First-principles data

Calculations on the reaction AlH3(N(CH3)3)* → AlH2(N(CH3)3)* + H* on Al-terminated Al3Ta(110) precovered with 5.7 I per nm² (1.4 nm² cell) with r2SCAN+rVV10//rev-vdW-DF2 (remark: the same calculation in rev-vdW-DF2 missed its lab check on clean surfaces' barriers; the layer rearranges into a higher form than its reference, and a lower one may exist; it binds differently on the clean surface; the clean surface's value is doubtful) yield a change in transition-state energy from the clean surface, with both energies relative to the gas of 0.34 eV. With RPBE//rev-vdW-DF2, we obtain for ligand elimination from Al(CH3CH(CH2)CH3)3* to Al(CH3CH(CH2)CH3)2* + CH3CH(CH2)CH3* on the CH2CHCH2-covered (1.8 per nm²) Al/Ni-terminated (110) face of NiAl (in-plane cell area 1.64 nm²) (remark: the barrier may be too high, as the path starts above the reactants' lowest state; the saddle has no imaginary mode on a rigid slab; the layer rearranges into a higher form than its reference, and a lower one may exist; the clean surface's value is doubtful) a change in transition-state energy from the clean surface, with both energies relative to the gas of 0.53 eV. With RPBE//rev-vdW-DF2, we obtain for the SiH3Cl* → SiH2Cl* + H* step on Si-terminated CoSi2(111) at a CO precoverage of 3.6 nm⁻² (in-plane cell area 1.12 nm²) (remark: DFT didn't follow the whole path; the clean surface's value is doubtful; it binds differently on the clean surface) a change in transition-state energy from the clean surface, with both energies relative to the gas of 0.52 eV. Calculations on SiHCl3(ads) → SiCl3(ads) + H(ads) on Mo3Si(110) (Si termination, C precoverage 8.9 nm⁻²) (in-plane cell area 1.35 nm²) with optB88-vdW//rev-vdW-DF2 (remark: the same calculation in rev-vdW-DF2 missed its lab check on clean surfaces' barriers; the surface itself rearranges; may include a further rebuilding of the surface; it binds differently on the clean surface; the clean surface's value is doubtful) yield a change in transition-state energy from the clean surface, with both energies relative to the gas of 0.58 eV. Calculations on the reaction Si3H8* → SiH3SiH2* + SiH3* on Ru/Si-terminated CsCl-type RuSi(110) precovered with 2.1 tmm per nm² (0.97 nm² cell, tmm: trimethylenemethane) with r2SCAN+rVV10//rev-vdW-DF2 (remark: the same calculation in rev-vdW-DF2 missed its lab check on clean surfaces' barriers; the barrier may be far too high, as the path may not begin at the reactant's lowest pose; the layer rearranges into a higher form than its reference, and a lower one may exist; the clean surface was searched harder than the layer) yield a change in transition-state energy from the clean surface, with both energies relative to the gas of 1.22 eV. With rev-vdW-DF2, we obtain for the surface reaction N2H4(ads) → NH2NH(ads) + H(ads) on Ir(111) precovered with 1.9 ethylcyclopentadienyl groups per nm² (in-plane cell area 1.61 nm²) (remark: this method missed its lab check on clean surfaces' barriers; the clean surface's cell may differ in width) a change in transition-state energy from the clean surface, with both energies relative to the gas of 0.48 eV. Calculations on the reaction Mo(CH2CHCH2)Cp(CO)2* → MoCp(CO)2* + CH2CHCH2* on Mo(110) precovered with 9.1 CO per nm² (in-plane cell area 1.75 nm²) with optB88-vdW//rev-vdW-DF2 (remark: the same calculation in rev-vdW-DF2 missed its lab check on clean surfaces' barriers; the barrier may be far too high, as the path may not begin at the reactant's lowest pose; the clean surface's value is doubtful) yield a change in transition-state energy from the clean surface, with both energies relative to the gas of 3.06 eV. With r2SCAN+rVV10//rev-vdW-DF2, we obtain for the reaction SiHCl3* → SiCl3* + H* on Ni/Si-terminated NiSi(111) precovered with 1.3 iPr-amd per nm² (1.54 nm² cell, iPr-amd: N,N'-diisopropylacetamidinate) (remark: the same calculation in rev-vdW-DF2 missed its lab check on clean surfaces' barriers; the layer rearranges into a higher form than its reference, and a lower one may exist; the clean surface's cell may differ in width) a change in transition-state energy from the clean surface, with both energies relative to the gas of 0.12 eV. With r2SCAN+rVV10//rev-vdW-DF2, we obtain for the elementary step SiH3CH3* → CH3* + SiH3* over the Si termination of NiSi2(111) in the presence of preadsorbed nickel (15.6 atoms/nm²) (in-plane cell area 1.15 nm²) (remark: the same calculation in rev-vdW-DF2 missed its lab check on clean surfaces' barriers; it binds differently on the clean surface) a change in transition-state energy from the clean surface, with both energies relative to the gas of -2.50 eV. With rev-vdW-DF2, we obtain for the reaction Rh(cod)(Cp)* + O* → Rh(cyclo[CH2CH2CHCHCH2CHCHCH])(Cp)* + OH* on Rh(211) precovered with 7.9 O per nm² (1.78 nm² cell, cod: 1,5-cyclooctadiene) (remark: this method missed its lab check on clean surfaces' barriers; the barrier may be too high, as the path starts above the reactants' lowest state; the layer rearranges into a higher form than its reference, and a lower one may exist; the clean surface's cell may differ in width; it binds differently on the clean surface) a change in transition-state energy from the clean surface, with both energies relative to the gas of 2.81 eV. Calculations on the formation of N(CH3)2* and NH2* from (CH3)2NNH2* on ruthenium (0001) precovered with NH at an areal density of 9.8 × 10¹⁴ cm⁻² (in-plane cell area 1.02 nm²) with RPBE//rev-vdW-DF2 (remark: the layer rearranges into a higher form than its reference, and a lower one may exist; it binds differently on the clean surface) yield a change in transition-state energy from the clean surface, with both energies relative to the gas of 1.92 eV. Calculations on the reaction CuI* + H* → Cu* + HI* on Al-terminated θ-CuAl2(001) precovered with 19.2 H per nm² (in-plane cell area 1.46 nm²) with r2SCAN+rVV10//rev-vdW-DF2 (remark: the same calculation in rev-vdW-DF2 missed its lab check on clean surfaces' barriers; the layer rearranges into a higher form than its reference, and a lower one may exist; the path's real top is probably higher; only an estimate, as no saddle converged; the clean surface's value is doubtful) yield a change in transition-state energy from the clean surface, with both energies relative to the gas of -0.51 eV.